First-principles data

With LDA, we obtain for the Mo₂NiRh(110) surface in #47 (6.6 Å slab) (remark: doubtful: it includes the strain energy of another functional's geometry) an E_surf of 2.8 J/m2.
Calculations on a (110) film of NaBa2RuO6 (about 12 Å thick, with N for the outermost O) with PBEsol+DMFT (remark: doubtful: differences from other cells or methods may come from unequal k-meshes, smearings or other settings) yield a long-time d-shell moment in the paramagnet (maximum over sites) of 0.779 μ_B and a highest instantaneous on-site magnetic moment of the d electrons of 1.764 μ_B.